{"compound": "Zr3Nb3C4", "space_group": "P3m1", "method": "rev-vdW-DF2", "remark": "doubtful: it includes the strain energy of another functional's geometry", "formation energy [eV/atom]": -0.58}
{"compound": "SmW3Ni9", "space_group": "Imm2", "method": "GGA-PBE", "formation energy [eV/atom]": -0.12}
{"compound": "ordered In0.5Al0.5P", "space_group": "Cm", "method": "r²SCAN+rVV10", "formation energy [eV/atom]": -0.53}
{"compound": "Ce2Ru3Pt3B4", "space_group": "P6/mmm", "method": "GGA-PBEsol", "formation energy [eV/atom]": -0.54}
{"compound": "Li3SnC2", "space_group": "Imm2", "method": "PET-MAD-S 1.6 (machine-learned potential)", "formation energy [eV/atom]": 0.43}
{"compound": "ordered ReS1.25Te0.75", "space_group": "Pm", "method": "SevenNet-0 (machine-learned potential)", "remark": "doubtful: it includes the strain energy of another functional's geometry", "formation energy [eV/atom]": -0.26}
{"compound": "Hf2RuNi", "space_group": "P4/mmm", "method": "LDA", "remark": "doubtful: it includes the strain energy of another functional's geometry", "formation energy [eV/atom]": -0.57}
{"compound": "α-GeTe", "space_group": "R3m", "method": "RPBE", "formation energy [eV/atom]": -0.09, "observed": "formation enthalpy -33.5 kJ/mol"}
{"compound": "ordered InP0.6As0.4", "space_group": "R3m", "method": "r²SCAN", "formation energy [eV/atom]": -0.37}
{"compound": "Hf2TaMoSi4", "space_group": "Pmm2", "method": "GGA-PBEsol", "formation energy [eV/atom]": -0.38}
{"compound": "Pb3HfSn2O9", "space_group": "Cmmm", "method": "WC", "remark": "doubtful: it includes the strain energy of another functional's geometry", "formation energy [eV/atom]": -1.79}
{"compound": "Ge3Si2C3", "space_group": "P3m1", "method": "PET-OMat-S (machine-learned potential)", "formation energy [eV/atom]": 0.39}
{"compound": "Pb2BiTaO6", "space_group": "Pmm2", "method": "r²SCAN", "remark": "doubtful: it includes the strain energy of another functional's geometry", "formation energy [eV/atom]": -1.89}
{"compound": "ordered Sn0.25Ge0.25Si0.5O2", "space_group": "P2/m", "method": "WC", "remark": "doubtful: it includes the strain energy of another functional's geometry", "formation energy [eV/atom]": -2.14}
{"compound": "TaNb6N7", "space_group": "R-3", "method": "r²SCAN+SOC", "remark": "doubtful: it includes the strain energy of another functional's geometry", "formation energy [eV/atom]": -1.12}
{"compound": "LaB4", "space_group": "P4/mbm", "method": "GGA-PBE", "remark": "doubtful: it includes the strain energy of another functional's geometry", "formation energy [eV/atom]": -0.54}